Simulation summary

amorphous Si62B27Ba11 oxynitride with 19% N | r²SCAN+rVV10 (remark: a learned potential made the glass) | gravimetric density: 2.727 g cm⁻³ | elastic modulus: 67.0 GPa | average cation CN: 4.09 | avg. bond length: 1.854 Å | energy of formation: -2.52 eV per atom
a-Hf16.4Al11.9Y7Sc5.8O37.1N21.8 | r²SCAN+rVV10 (remark: a learned potential made the glass) | gravimetric density: 6.601 g cm⁻³ | elastic modulus: 151 GPa | average cation CN: 5.33 | avg. bond length: 2.097 Å | energy of formation: -2.84 eV per atom
a-Ta21.3Si6.5Pb3.1O69.2 | r²SCAN+rVV10 (remark: a learned potential made the glass) | gravimetric density: 6.547 g cm⁻³ | elastic modulus: 76.0 GPa | average cation CN: 5.25 | avg. bond length: 1.966 Å | energy of formation: -2.91 eV per atom
amorphous Sn75W15Ga10 oxide | r²SCAN+rVV10 (remark: a learned potential made the glass) | gravimetric density: 6.456 g cm⁻³ | elastic modulus: 109 GPa | average cation CN: 5.68 | avg. bond length: 2.020 Å | energy of formation: -1.83 eV per atom
a-Al21.8Hf10.4Zr4.8O63 | r²SCAN+rVV10 (remark: a learned potential made the glass) | gravimetric density: 5.699 g cm⁻³ | elastic modulus: 166 GPa | average cation CN: 5.48 | avg. bond length: 1.968 Å | energy of formation: -3.43 eV per atom
amorphous As27Sb6Te50.9S16.1 | a learned potential | specific mass: 5.112 g cm⁻³ | atomic number density: 31.52 atoms/nm³ | average coordination number Z: 2.532
amorphous In59Ge30Al11 oxide | r²SCAN+rVV10 (remark: a learned potential made the glass) | gravimetric density: 5.839 g cm⁻³ | elastic modulus: 99.1 GPa | average cation CN: 5.22 | avg. bond length: 2.028 Å | energy of formation: -1.92 eV per atom
a-Bi14.5La10.6W6.7Te3.5O64.7 | r²SCAN+rVV10 (remark: a learned potential made the glass) | gravimetric density: 6.938 g cm⁻³ | elastic modulus: 44.4 GPa | average cation CN: 5.56 | avg. bond length: 2.263 Å | energy of formation: -2.25 eV per atom
a-Si20.6Y7.7Mg7.3Ba4.9O48.8N10.7 | r²SCAN+rVV10 (remark: a learned potential made the glass) | gravimetric density: 3.759 g cm⁻³ | elastic modulus: 99.2 GPa | average cation CN: 5.13 | avg. bond length: 2.123 Å | energy of formation: -2.86 eV per atom
a-Hf18.9Y13La10.1O29N29 | r²SCAN+rVV10 (remark: a learned potential made the glass) | gravimetric density: 7.394 g cm⁻³ | elastic modulus: 114 GPa | average cation CN: 5.65 | avg. bond length: 2.281 Å | energy of formation: -2.67 eV per atom
amorphous In53Ga37Zr10 oxide | r²SCAN+rVV10 (remark: a learned potential made the glass) | gravimetric density: 6.133 g cm⁻³ | elastic modulus: 115 GPa | average cation CN: 5.34 | avg. bond length: 2.070 Å | energy of formation: -2.08 eV per atom
Hf-Zr-Lu-O glass (cation ratio Hf:Zr:Lu = 66:20:14) | r²SCAN+rVV10 (remark: a learned potential made the glass) | gravimetric density: 8.685 g cm⁻³ | elastic modulus: 143 GPa | average cation CN: 6.48 | avg. bond length: 2.132 Å | energy of formation: -3.73 eV per atom